DFT results

MACE-MPA-0+D3(BJ) (machine-learned potential) predicts that NaLiScSbS4 (P2/m) has a formation energy of -1.35 eV per atom.